DFT results

r²SCAN+rVV10 gives a free-standing (001) slab of monoclinic (P21/c) ZrO2 with 6 cation layers (with 1 × (3 O replaced by 2 N) on each face per 27 Å² cell) (remark: not checked against measurements; rough) an energy of a triplet state above the singlet of 3.7 eV.
r²SCAN+rVV10 gives a free-standing (100) slab of monoclinic (P21/c) Hf0.5Zr0.5O2 with 5 cation layers (Hf and Zr in alternate planes, bare) (remark: not checked against measurements; rough) an energy of a triplet state above the singlet of 4.4 eV.
r²SCAN+rVV10 predicts that a free-standing HfO2 slab (parent phase: tetragonal P42/nmc, orientation: (001), cation layers: 6) (indexed on a 3.6 × 3.6 × 5.2 Å cell, with 1 H2O taken up on each face per 25 Å² cell) (remark: not checked against measurements; the film left that phase as it relaxed, and what it became depends on the search; rough) has an energy of a triplet state above the singlet of 5.2 eV.